LiAuS2 (C2/m, No. 12)
functional: r2SCAN
theoretical smallest valence-to-conduction band gap at the same k-point: 1.105 eV